Simulation summary

crystal & space group & functional & remark & result \\
\hline
Be3Mn4Ge3O12Se & #218 & r2SCAN+U and HSE06 & signs depend on the cell's orientation & piezoelectric stress coefficient (e14) 0.13 C/m² \\
PdB2O4 & #122 & r2SCAN meta-GGA & signs depend on the cell's orientation & piezoelectric stress coefficient (e14) 0.13 C/m²; piezoelectric stress coefficient (e36) 0.08 C/m² \\
Ag2Ga2SeS3 & #5 & r2SCAN meta-GGA & signs depend on the cell's orientation & piezoelectric stress coefficient (e34) 0.19 C/m²; piezoelectric stress coefficient (e36) 0.19 C/m² \\
Bi6TiV2O16 (bismuth titanium vanadium oxide) & #5 & r2SCAN meta-GGA & signs depend on the cell's orientation & piezoelectric stress coefficient (e14) 0.12 C/m²; piezoelectric stress coefficient (e16) -0.04 C/m²; piezoelectric stress coefficient (e21) 1.40 C/m²; piezoelectric stress coefficient (e22) 2.24 C/m²; piezoelectric stress coefficient (e23) 1.08 C/m²; piezoelectric stress coefficient (e25) -0.19 C/m² \\
CdBeTe2 (cadmium beryllium telluride) & #8 & r2SCAN+rVV10 and r2SCAN & signs depend on the cell's orientation & piezoelectric stress coefficient (e11) 0.06 C/m²; piezoelectric stress coefficient (e12) 0.01 C/m²; piezoelectric stress coefficient (e13) -0.01 C/m²; piezoelectric stress coefficient (e15) 0.01 C/m²; piezoelectric stress coefficient (e24) 0.02 C/m²; piezoelectric stress coefficient (e26) 0.02 C/m² \\
V4SiSe4S4 & F-43m & r2SCAN+U and PBEsol+U & signs depend on the cell's orientation & piezoelectric stress coefficient (e34) -0.07 C/m²; piezoelectric stress coefficient (e36) 0.12 C/m² \\
YInTeSe & #160 & r2SCAN+rVV10 and r2SCAN & signs depend on the cell's orientation & piezoelectric stress coefficient (e15) 0.38 C/m²; piezoelectric stress coefficient (e22) -0.02 C/m²; piezoelectric stress coefficient (e31) 1.00 C/m²; piezoelectric stress coefficient (e33) 0.91 C/m² \\
Mg2Zn3SeS4 & #119 & r2SCAN meta-GGA & signs depend on the cell's orientation & piezoelectric stress coefficient (e15) -0.25 C/m²; piezoelectric stress coefficient (e31) -0.14 C/m² \\
La3MgAlS7 (lanthanum magnesium aluminum sulfide) & #173 & r2SCAN meta-GGA & signs depend on the cell's orientation & piezoelectric stress coefficient (e14) -0.03 C/m²; piezoelectric stress coefficient (e15) 0.09 C/m²; piezoelectric stress coefficient (e31) 0.08 C/m²; piezoelectric stress coefficient (e33) -1.70 C/m² \\
Sc3GaO6 & Cmc21 & r2SCAN meta-GGA & signs depend on the cell's orientation & piezoelectric stress coefficient (e15) 0.38 C/m²; piezoelectric stress coefficient (e24) 0.58 C/m²; piezoelectric stress coefficient (e31) -0.07 C/m²; piezoelectric stress coefficient (e32) -0.06 C/m²; piezoelectric stress coefficient (e33) 0.54 C/m² \\
La2BiO5 & C2 & r2SCAN meta-GGA & signs depend on the cell's orientation & piezoelectric stress coefficient (e14) -0.08 C/m²; piezoelectric stress coefficient (e16) -0.24 C/m²; piezoelectric stress coefficient (e21) 0.21 C/m²; piezoelectric stress coefficient (e22) -0.60 C/m²; piezoelectric stress coefficient (e23) 0.22 C/m²; piezoelectric stress coefficient (e25) -0.02 C/m² \\
C2H14Mn2N2O10P2 & #1 & r2SCAN+U+rVV10 and HSE06 & signs depend on the cell's orientation & piezoelectric stress coefficient (e21) 0.13 C/m²; piezoelectric stress coefficient (e22) -0.09 C/m²; piezoelectric stress coefficient (e23) 0.05 C/m²; piezoelectric stress coefficient (e24) 0.01 C/m²; piezoelectric stress coefficient (e25) 0.00 C/m²; piezoelectric stress coefficient (e26) -0.12 C/m² \\